Simulation summary

Within r2SCAN+rVV10, a ThCoSi3(100) slab (I4mm, tetragonal) (no spin) is found to have a WF of 3.96 eV.

a Heusler YPd2Pb(111) slab (Fm-3m, cubic) was studied in r²SCAN, where its WF equals 4.34 eV.

a PdWS2(10-10) slab (P6_3mc, hexagonal) was studied in r2SCAN+rVV10, where its WF equals 4.95 eV.

a CsNiAs(103) slab (Pnma, orthorhombic) was studied in r²SCAN, where its WF equals 2.83 eV.

Within PBE, the (110) face of Mo3P (trimolybdenum phosphide) (I-42m, tetragonal) is found to have a WF of 4.10 eV.

a La3Sn(221) slab (Pm-3m, cubic) was studied in PBE, where its WF equals 2.70 eV.

Within r2SCAN+rVV10, the (010) surface of TiNiSi-type LaPtSn (Pnma) is found to have a WF of 3.69 eV.

Within r²SCAN, a LaIrSi(001) slab (P4/nmm, tetragonal) is found to have a WF of 2.36 eV.

Within r²SCAN, an ordered Mg0.75Zn0.25Pt(001) slab (P4/mmm, tetragonal) is found to have a WF of 4.17 eV.

Within PBE, the (111) surface of BaLa3 (Pm-3m) is found to have a WF of 2.89 eV.

The (111) surface of BaPt2 (Fd-3m) was studied in PBE, where its WF equals 2.44 eV.

Within r²SCAN, the (110) surface of PtSi53 (F-43m) is found to have a WF of 4.83 eV.